HSE06 predicts that Ga_In-H complex near the a-HfO2/a-In2O3 interface (3.1 angstroms inside the In2O3 (amorphous) from interface 1) (remark: one site in one model; not checked against measurements) has an E_bind of H (isolated-atom reference, positive = stable against loss of the atom), same charge +2 with and without the atom of 3.52 eV, an E_bind of H (isolated-atom reference, positive = stable against loss of the atom), same charge +1 with and without the atom of 4.90 eV, a binding energy of H relative to a free H atom (positive if bound), Fermi level at the VBM of amorphous In2O3 of 5.65 eV, a hydrogen binding energy (positive when bound, relative to the free atom) for a midgap Fermi level in amorphous In2O3 of 4.63 eV and a dissociation energy for release of a free H atom, EF = E_CBM of a-In2O3 of 3.92 eV. r2SCAN gives a complex of added hydrogen and a trivalent silicon center (back-bonded to three O) near the interface in SiO2-covered polar-face 4H-SiC (4.6 Å into the amorphous SiO2 from interface 1, the Si face (0001) of 4H-SiC against SiO2) (remark: one site in one model; a lower structure may be missing; the same calculation in HSE06 missed its lab check) an E_bind of H (isolated-atom reference, positive = stable against loss of the atom), same charge 0 with and without the atom of 4.26 eV, an Eb(H) (free-atom reference, EF = EV of 4H-SiC, positive if bound) of 2.76 eV, an Eb vs. free H atom (EF = Ev + Eg/2 in 4H-SiC, > 0 if bound) of 4.06 eV and a binding energy with respect to free atomic hydrogen for a Fermi level at the 4H-SiC conduction-band edge (positive means favourable) of 4.26 eV. HISS predicts that a near-interface O vacancy with H incorporated in an amorphous Al2O3/bixbyite In2O3(001) stack (distance to interface 1: 4.7 Å, bixbyite In2O3 side) (remark: one site in one model; not checked against measurements) has an E_bind of H (isolated-atom reference, positive = stable against loss of the atom), same charge +1 with and without the atom of 3.08 eV and an energy cost of removing the bound H as a free atom with EF at the conduction band edge of bixbyite-phase In2O3 of 2.92 eV. HSE06 predicts that an O vacancy with added H near the interface of amorphous Al2O3 on amorphous InGa3Zn2O8 (2.6 Å into the amorphous InGa3Zn2O8 from interface 1) (remark: one site in one model; includes a wider rearrangement of the stack; a lower structure may be missing; the passivant doesn't stay bonded at the defect; not checked against measurements) has an E_bind of H (isolated-atom reference, positive = stable against loss of the atom), same charge +2 with and without the atom of 1.71 eV, a binding energy of H relative to a free H atom (positive if bound), Fermi level at the VBM of amorphous InGa3Zn2O8 of 5.23 eV and a hydrogen binding energy (positive when bound, relative to the free atom) for a midgap Fermi level in amorphous InGa3Zn2O8 of 3.79 eV.